* transfer of the cyclic CCHCHCHCH ligand from adsorbed Co(cyclo[CCHCHCHCH])(CO)2 to the Co(0001) surface, giving Co(CO)2* and cyclo[CCHCHCHCH]*: optB88-vdW//rev-vdW-DF2 (remark: this method puts whole depositions too far uphill) reaction energy at infinite separation of the adsorbed species 0.63 eV
* loss of one F atom from adsorbed BH2F to the Mo(321) surface, leaving BH2* and F*: RPBE//rev-vdW-DF2 (remark: not checked against measurements) reaction energy at infinite separation of the adsorbed species -1.28 eV
* the reaction CH2NH* → CH2* + NH* on Si-terminated C49-TiSi2(021) (axes a < c < b): r2SCAN+rVV10//rev-vdW-DF2 (remark: not checked against measurements; the surface itself rearranges) reaction energy at infinite separation of the adsorbed species -0.78 eV
* bare Cu(111) slab, reaction Hf(OiPr)4 → C12H27HfO4* + H* (by C-H scission; Hf(OiPr)4 = tetraisopropoxohafnium) at a full inhibitor layer of acetylacetone (enol) (bound by Hacac → C5H7O2* + ½ H2; 2.7 per nm²), 1.48 nm² supercell: rev-vdW-DF2//r2SCAN+rVV10 (remark: not checked against measurements; a product has no bond to the surface, and might desorb; the inhibitors move aside, over an unknown barrier) energy of the adsorbed products relative to the separated reactants -1.29 eV
* CHOH* ⟶ HCO* + H* dissociation on the mixed Ru/Si-terminated (110) facet of RuSi (CsCl type): optB88-vdW//rev-vdW-DF2 (remark: not checked against measurements) reaction energy at infinite separation of the adsorbed species -0.18 eV
* reaction Ta(NH3)Cp(CO)* → Ta(NH2)Cp(CO)* + H* on N-terminated ε-TaN(10-11): optB88-vdW//rev-vdW-DF2 (remark: this method puts whole depositions too far uphill) reaction energy at infinite separation of the adsorbed species -1.67 eV
* β-Si3N4(0001) with 6.0 OH and 6.0 NH per nm², reaction EtOH → OEt* + H* (by O-H scission, opening one of the surface's Si-N bonds; EtOH = ethanol), 1.50 nm² cell: r2SCAN+rVV10 (remark: not checked against measurements; the slab has a lower form) energy of the adsorbed products relative to the separated reactants 0.31 eV
* cleavage of NH2* into NH* and H* on Rh(111) with 6.0 NH per nm² preadsorbed, surface cell area 1.01 nm²: RPBE//rev-vdW-DF2 (remark: not checked against measurements) reaction energy at infinite separation of the adsorbed species 0.13 eV